DFT results

- orthorhombic SnZn<sub>5</sub>Ca<sub>6</sub> in Immm: DFT (r2SCAN) average Ca Bader charge 1.30 e, average Zn Bader charge -1.21 e, average Sn Bader charge -1.77 e
- rhombohedral NpCa<sub>3</sub>O<sub>6</sub> in R-3: r²SCAN+U average Ca Bader charge 1.59 e, average Np Bader charge 2.78 e, average O Bader charge -1.26 e
- orthorhombic MnCu<sub>3</sub>Se<sub>2</sub>S<sub>2</sub> in Cmm2: DFT (r2SCAN) average Cu Bader charge 0.52 e, average Mn Bader charge 1.03 e, average Se Bader charge -0.56 e, average S Bader charge -0.73 e
- hexagonal Zn<sub>3</sub>NiZr<sub>2</sub> in P6<sub>3</sub>/mmc: DFT (r2SCAN) average Zr Bader charge 1.18 e, average Ni Bader charge -0.87 e, average Zn Bader charge -0.49 e
- Y2Ni2Pd in Immm: DFT (r2SCAN) average Y Bader charge 1.60 e, average Ni Bader charge -0.99 e, average Pd Bader charge -1.22 e
- HfMoIr6 in P4/mmm: DFT (r2SCAN) average Hf Bader charge 1.90 e, average Mo Bader charge 1.26 e, average Ir Bader charge -0.53 e
- tetragonal Sn<sub>4</sub>Pt<sub>3</sub>MgBa<sub>2</sub> in P-4m2: DFT (r2SCAN) average Ba Bader charge 1.27 e, average Mg Bader charge 1.47 e, average Pt Bader charge -1.34 e, average Sn Bader charge 0.00 e
- orthorhombic Sn<sub>3</sub>Ga<sub>3</sub>Y<sub>2</sub> in Pmmm: DFT (r2SCAN) average Y Bader charge 1.55 e, average Ga Bader charge -0.48 e, average Sn Bader charge -0.55 e